{"formula": "monoclinic HfO2", "sg": "P21/c", "case": "La on Hf's site, charge 0, spin 1/2, about C1 symmetry, nucleus: Hf with 7 O at 2.00 to 2.30 Å, 2.1 Å from the atom with the most spin", "xc": "DD-PBE0 on HSE06 geometries", "remark": "the isotropic part lacks core polarization", "A_iso(¹⁷⁷Hf) [MHz]": -22.7, "b(¹⁷⁷Hf) in A∥ = a + 2b [MHz]": -1.09}